Computed values

* reaction H2O + GeH(GeH3)3 → H2 + Ge(OH)(GeH3)3 in aqueous solution, in pure water, 1 M undissociated molecules, continuum solvation only: DLPNO-CCSD(T)/CBS//B3LYP-D4 plus ωB97M-V/SMD solvation (remark: checked against only a few measurements) Gibbs energy of reaction at 25 °C 12.6 kJ/mol
* non-crystalline SiO2 with 4.1 surface OH groups per square nanometer, (ethylcyclopentadienyl)(pyrrolyl)ruthenium adsorbed on a full inhibitor layer of bis(dimethylamino)dimethylsilane (bound by SiMe2(NMe2)2 + H* → SiC4H12N* + C2H7N; 2.1 per nm²), less one molecule per cell,, lateral cell area 1.45 nm², under 10 Pa of gas: transition-state theory on ωB97M-V//r²SCAN+rVV10 (remark: not checked against measurements; one patch of a glass that a learned potential made; the reference layer relaxed to a lower form; the slab has a lower form; with estimated vibrations) log10 of the equilibrium fractional coverage by the intact molecule, ignoring reactions (250 °C) -4.4
* aqueous conversion of [MoO2(C6H4O2)(OH)(H2O)]⁻ (octahedral, singlet, ligand bound by 2 phenolic O) to [MoO2(C6H4O2)(OH)]⁻ (trigonal bipyramidal, singlet, ligand bound by 2 phenolic O), balanced by liquid water; ligand, in any protonation state: catecholate: ωB97M-V/SMD//B3LYP-D4 with 12 explicit outer waters and a learned potential's vibrations (remark: not checked against measurements; unsure by about 10 kJ/mol) standard Gibbs energy change at 25 °C 4.0 kJ/mol
* hexagonal La2O3 (space group P-3m1), N on O's site next to interstitial H, charge 0, at a 6-fold site of O, C3v symmetry, atom: the defect's H, with 1 N and 3 La as neighbours: r2SCAN single-atom (Einstein) wavenumber (stiffest axis, with all other atoms held) 3279 cm-1, single-atom (Einstein) wavenumber (middle axis, with all other atoms held) 806 cm-1, single-atom (Einstein) wavenumber (softest axis, with all other atoms held) 792 cm-1
* tetragonal (P42/nmc) Hf0.5Zr0.5O2 doped with 18.8 at.% Si (cation basis), zero stress, one Hf13Zr13Si6O64 special quasirandom structure (SQS): r²SCAN+rVV10 (remark: the tetragonal cell is distorted, and is tetragonal only on average) mean Bader charge of Si 3.31 e, mean Bader charge of Hf 2.73 e, mean Bader charge of Zr 2.69 e, mean Bader charge of O -1.41 e
* rutile GeO2 (space group P42/mnm), complex formed by a missing Ge atom and F substituting for O, charge -2, spin 1/2, about Cs symmetry, nucleus: O with 3 Ge at 1.87 to 1.92 Å, 2.65 Å from the atom with the most spin, mean of 2 alike: HSE06 isotropic ¹⁷O hyperfine coupling a -3.95 MHz, axial ¹⁷O hyperfine coupling b (A∥ = a + 2b) -3.66 MHz, quadrupole coupling eQVzz/h of ¹⁷O 7.64 MHz, field-gradient asymmetry η 0.14, net spin on the atom (in its Voronoi cell) 0.017 electrons, net s spin on the atom (in its PAW sphere) 0.001 electrons
* amorphous Ga-Zn oxide (Ga:Zn = 5:1), O atom (bonded to 3 Ga at 1.88 to 1.92 Å), defect-free, quenched sample 2: LAK on r²SCAN geometries (remark: such values missed their lab check; a learned potential made the glass) quadrupole coupling C_Q of ¹⁷O 4.85 MHz
* wurtzite Al0.75Sc0.25N alloyed with Ga at 8.33% of the cation sites, (0001) film, εxx = εyy = -2%, single SQS cell (Al32Sc12Ga4N48), single ferroelectric domain: r2SCAN (remark: not checked against measurements) piezoelectric constant e33 1.49 C/m², piezoelectric constant e31 -0.73 C/m², piezoelectric constant e15 -0.41 C/m², piezoelectric constant e31,f of a clamped film -1.36 C/m²
* gaseous SiCl(OH)3, name: chlorotrihydroxysilane: ωB97X-D3(BJ) zero-point energy 1.229 eV, lowest harmonic wavenumber 138 cm-1, highest harmonic wavenumber 3929 cm-1
* gaseous GaMe(OAc), name: (acetato)(methyl)gallium: PBE0-D3(BJ)//ωB97X-D3(BJ) (remark: not checked against measurements) vertical ionization energy 7.59 eV, adiabatic ionization energy 6.34 eV, vertical electron affinity 0.81 eV, adiabatic electron affinity 1.41 eV, anion vertical detachment energy 2.00 eV
* C2H4 adsorbate on the mixed molybdenum/nitrogen termination of beta-Mo2N(001): RPBE//rev-vdW-DF2 (remark: the same calculation in rev-vdW-DF2 missed its lab check on binding energies) harmonic free energy of adsorption at 10 Pa (200 °C) 0.65 eV, harmonic free energy of adsorption at 10 Pa (300 °C) 0.90 eV, harmonic free energy of adsorption at 10 Pa (400 °C) 1.15 eV
* (111) surface of iridium with 25% of its fcc hollows occupied by oxygen in a 2×2 superstructure, C atom (bonded to H and 2 C, and to Ir of the surface; C-C 1.49 to 1.54 Å, C-surface Ir 2.10 Å) of intact adsorbed pyrrole, adsorbed at an areal density of 0.98/nm²: r²SCAN on r²SCAN+rVV10 geometries (remark: a bond of the surface opens) Bader charge of C (ground state) -0.10 e, Bader charge of C (with the core hole, counting its charge) -1.02 e, adsorbate's gain of Bader electrons with the core hole (which overstates the charge transfer) 0.85
* NiAl (space group Pm-3m), interstitial O, most stable site, O taken from O2 gas: r²SCAN+rVV10 on rescaled r²SCAN geometries (remark: not checked against measurements) solution energy (without zero-point energy) -0.63 eV, solution energy (with zero-point energy from r2SCAN) -0.59 eV
* the gas-phase dissociation ZrOBr2⁺ → ZrOBr⁺ + Br: ωB97M-V//ωB97X-D3(BJ) (remark: not checked against measurements) dissociation energy at 0 K 1.41 eV
* gas-phase bond fission of RuBr(CO)3 yielding Ru(CO)3 + Br: CCSD(T)//ωB97X-D3(BJ) (remark: not checked against measurements) bond dissociation energy at 0 K 2.95 eV
* gaseous GeMeF2, name: difluoro(methyl)germanium: ωB97X-D3(BJ) zero-point energy 1.104 eV, lowest harmonic wavenumber 46 cm-1, highest harmonic wavenumber 3198 cm-1
* tetragonal (P42/nmc) Hf0.5Zr0.5O2 with Al on 6.25% of the cation sites and compensating vacancies on 1.56% of the O sites, clamped to the polar phase's (111) plane at 0% biaxial strain, in its own lowest orientation, one quasi-random Hf15Zr15Al2O63 cell: HSE06 on r²SCAN+rVV10 geometries (remark: not checked against measurements; the tetragonal cell is distorted, and is tetragonal only on average) theoretical band gap (counting any defect levels) 5.69 eV
* the gas-phase reaction [InCl2(NMe2)]2 → 2 InCl2(NMe2): a collision-limit estimate on ωB97M(2)//PBE0-D3(BJ) (remark: not checked against measurements) log10 of an upper bound on the high-pressure rate constant in s⁻¹ (200 °C) -7.5, log10 of an upper bound on the high-pressure rate constant in s⁻¹ (300 °C) -2.7, log10 of an upper bound on the high-pressure rate constant in s⁻¹ (400 °C) 0.7
* H interstitial in an amorphous In-Zn mixed oxide (In:Zn = 2:1 by moles of metal), 168-atom supercell, sample 6: DD-PBE0 (remark: a learned potential made the glass; not checked against measurements) transition level below conduction band (+1/-1, between each charge's most stable site, counting only the hydride at -1) -0.94 eV, transition level below conduction band (+1/-1, between each charge's most stable site) -0.59 eV
* gas-phase dissociative electron attachment e⁻ + SiH3(OiPr) → SiH2(OiPr)⁻ + H: CCSD(T)//ωB97X-D3(BJ) (remark: not checked against measurements) thermochemical threshold energy at 0 K 2.61 eV
* O vacancy with extra NH, near the a-Al2O3/a-InGaZnO4 interface, d_int = 1.5 Å (in a-InGaZnO4, from interface #1): HSE06 (remark: one site in one model) net spin moment (charge state +3) 1 μB, largest Hirshfeld spin of one atom, on N (charge state +3) 0.47 μB
* Cl-for-O substitution in amorphous Ga-Zn oxide with 1 Ga to every 2 Zn, O site with d(O–Ga) = 1.85 Å and d(O–Zn) = 1.97, 2.02, 2.12 Å in the defect-free cell, εF at CBM, μ = ½E(Cl2) and ½E(O2): HSE06 (remark: a learned potential made the glass; not checked against measurements; one site in one model) formation energy (charge +1) 2.03 eV
* gaseous MoBr2(CO)4⁺, cation of: dibromotetracarbonylmolybdenum: ωB97M-V//ωB97X-D3(BJ) ground-state spin multiplicity 2
* low-density non-crystalline InGaZnO4 (mass density 4.75 g/cm³), Zn atom (neighbours O at 1.84, 1.90 and 1.95 Å; nearest metal In at 2.89 Å; 2.28 Å from the defect) at an O vacancy (charge +2; the missing O was bonded to 1 In, 1 Ga and 1 Zn; nearest metals Zn at 2.3 Å, In at 3.3 Å, Ga at 3.3 Å and In at 3.6 Å): r2SCAN (remark: such values missed their lab check; a learned potential made the glass) quadrupole coupling C_Q of ⁶⁷Zn 52.4 MHz, field-gradient asymmetry η 0.44